Within harmonic transition-state theory on rev-vdW-DF2, the decomposition of surface-bound MoO<sub>2</sub>F<sub>2</sub> to surface-bound MoOF<sub>2</sub> and O on Mo(110) already carrying 10.7 O adatoms per nm² (in-plane cell area 1.12 nm²) (remark: this method missed its lab check on clean surfaces' barriers; the layer has a lower arrangement that the search missed; the barrier may be far too high, as the path may not begin at the reactant's lowest pose; the layer rearranges into a higher form than its reference, and a lower one may exist) is found to have a log10(reaction probability per collision from the gas) at 300 °C, site blocking by the layer ignored of 0.0.